Computed values

Task: estimate the PBE0 result for trigonal Mg2Al2Se5 (space group P-3m1) (+4.5% shear strain between [1-100] and [0001]).
Answer: computed energy gap 2.87 eV

Task: estimate the r²SCAN result for hexagonal Mg3Y3AgCuZn (space group P-6).
Answer: unit cell dimension a 7.498 angstrom, lattice parameter c 4.159 angstrom, ρ 4.727 g/cm3 and average distance from each atom to its closest neighbor 2.887 angstrom

Task: estimate the vdW-DF-C09 result for tetragonal CaScAl6 (space group P4/mmm) (remark: doubtful: it includes the strain energy of another functional's geometry).
Answer: E_form -0.35 eV per atom

Task: estimate the PBEsol result for orthorhombic MnFePtNi (space group Pmmm) (+1.5% biaxial strain in the (001) plane, other dimensions held).
Answer: mean density of states in a window of roughly ±0.4 eV centred on E_F 0.916 states/eV per atom, maximum site-projected spin moment 3.197 μB, elastic strain energy 6.952 meV/atom and average in-plane normal stress (+ tensile, − compressive) 5.889 GPa

Task: estimate the r²SCAN result for monoclinic strontium mononitride (space group C2/m) (+6.75% shear strain between [100] and [010]).
Answer: average distance from each atom to its closest neighbor 2.219 angstrom, distance from nitrogen to the closest atom in its first coordination shell 1.219 angstrom and largest N–ligand distance in the first coordination shell 2.636 angstrom

Q: What does PBEsol give for monoclinic Ge4SeTe3 (space group Cm) (-3.6% biaxial strain in the (001) plane)?
A: The volume is 24.4 Å^3/atom.

Task: estimate the r²SCAN result for orthorhombic NiPt (space group Pmma) (at 9 GPa).
Answer: net magnetization 0.64 μB per atom
In the lab, NiPt (disordered, Fm-3m) at ambient pressure shows a saturation moment per atom of 0.25 μB (disordered, vibrating sample magnetometer).

Q: What does HSE06 give for rhombohedral GeZrO3 (space group R3m)?
A: The ρ is 4.917 g/cm3 and the average distance from each atom to its closest neighbor is 1.974 angstrom.

Task: estimate the HSE06 result for cubic Ta5Nb3 (space group Im-3m) (remark: without LO-TO splitting).
Answer: highest optical phonon frequency at Γ 203 cm^-1

Q: What does PET-OMat-S (machine-learned potential) give for tetragonal MnIn2 (space group P4/mmm)?
A: The C44 is 44.10 GPa, the polycrystalline Poisson's ratio ν (Hill average) is 0.334, the polycrystalline longitudinal elastic wave velocity v_l is 5.082 km s⁻¹, the aggregate shear-wave velocity V_S is 2.537 km s⁻¹ and the elastic-constant Debye temperature T_D is 311.3 K.

Task: estimate the r²SCAN result for rhombohedral V3Cr3Ge2 (space group R32).
Answer: E_form -0.21 eV per atom

Q: What does GLLB-SC give for MgPbZn4Te6 (space group P3m1)?
A: The hole conductivity effective mass (directional harmonic mean) is 0.398 mₑ.

Q: What does r2SCAN+rVV10 give for orthorhombic V2ClI5 (space group Amm2)?
A: The mean density of states in a window of roughly ±0.2 eV centred on E_F is 0.605 states/eV per atom, the near-E_F spin polarization is 99.82 % and the maximum site-projected spin moment is 2.027 μB.

Task: estimate the rVV10 result for triclinic C7H8N2O2 (space group P-1) (remark: doubtful).
Answer: hole conductivity effective mass (directional harmonic mean) 2.760 mₑ

Task: estimate the r²SCAN result for trigonal La3YLu2O9 (space group P3m1) (+0.5% uniaxial strain along [0001]).
Answer: volume 14.7 Å^3/atom

Task: estimate the LDA (VWN) result for EuGe3 (space group P63/mmc).
Answer: mean density of states in a window of roughly ±0.2 eV centred on E_F 0.557 states/eV per atom, near-E_F spin polarization 27.39 % and maximum site-projected spin moment 6.626 μB

Q: What does PBEsol give for tetragonal Nb5Mn4Ni (space group P4/mmm)?
A: The volume is 13.9 Å^3/atom.

Q: What does PBEsol give for rhombohedral In2Ga2Al3As7 (space group R3m)?
A: The E_form is -0.31 eV per atom.

Task: estimate the r²SCAN result for tetragonal Pt5CuP (space group P4/mmm) (+1.2% uniaxial strain along [100]).
Answer: volume 14.9 Å^3/atom

Task: estimate the HSE06 result for cubic Ga4SbBi3 (space group P-43m).
Answer: computed energy gap 0.00 eV

Task: estimate the r²SCAN result for monoclinic Lu2Cr2C3 (space group C2/m) (+1.6% biaxial strain in the (100) plane).
Answer: elastic strain energy 4.669 meV/atom and average in-plane normal stress (+ tensile, − compressive) 3.804 GPa

Q: What does PBEsol give for VS (space group Pnma) (-2.4% biaxial strain in the (010) plane)?
A: The mean density of states in a window of roughly ±0.2 eV centred on E_F is 0.853 states/eV per atom, the elastic strain energy is 16.56 meV/atom and the average in-plane normal stress (+ tensile, − compressive) is -8.488 GPa.

Task: estimate the HSE06+D3 result for monoclinic C7H8S (space group P21).
Answer: computed min. direct gap 4.841 eV

Task: estimate the PET-MAD-S 1.6 (machine-learned potential) result for tetragonal AgCuHgGeS4 (space group I-4).
Answer: E_form -0.36 eV per atom

Q: What does WC give for cubic molybdenum(III) chloride (space group Pm-3m)?
A: The mean density of states in a window of roughly ±0.2 eV centred on E_F is 1.228 states/eV per atom and the average band velocity magnitude at E_F is 3.823 10⁵ m/s.

Q: What does evGW0@r2SCAN give for orthorhombic HfSi6C7 (space group Imm2)?
A: The computed energy gap is 1.57 eV.

Q: What does LDA+SOC give for cubic CoSn (space group Pm-3m)?
A: The net magnetization is 0.26 μB per atom.

Task: estimate the GFN1-xTB (tight binding) result for cubic AuRh7 (space group Fm-3m) (+1.2% uniaxial strain along [110]).
Answer: elastic strain energy 0.993 meV/atom and σ_uniaxial (tensile > 0) 1.377 GPa

Task: estimate the PET-OMat-S (machine-learned potential) result for Ir2NbVO8 (space group Pmmm).
Answer: softest optical mode frequency at q = 0 (negative if unstable) -48.78 cm^-1

Task: estimate the LDA result for Ba4Sn2Sb5 (space group P2/m).
Answer: mean density of states in a window of roughly ±0.4 eV centred on E_F 0.463 states/eV per atom

Q: What does HSE06 give for cubic MoPt3 (space group Pm-3m)?
A: The bulk elastic modulus is 271 GPa.

Task: estimate the HSE06 result for orthorhombic CsRbNa2SeS (space group Pmm2).
Answer: ρ 3.353 g/cm3 and average distance from each atom to its closest neighbor 3.097 angstrom